an O vacancy with added 2 H near the interface of amorphous Al2O3 on amorphous InGaZn4O7 (0.2 Å into the amorphous InGaZn4O7 from interface 2) was studied in r2SCAN (remark: one site in one model; a lower structure may be missing; the passivant doesn't stay bonded at the defect; includes a wider rearrangement of the stack; not checked against measurements), where its BE (positive if bound) vs. 2 separate interstitial H 6.9 Å into a-InGaZn4O7, E_F set at the a-InGaZn4O7 VBM equals -0.51 eV and its E_b (positive = bound) vs. 2 isolated interstitial H atoms 6.9 Å into a-InGaZn4O7, E_F at midgap of a-InGaZn4O7 equals -0.51 eV.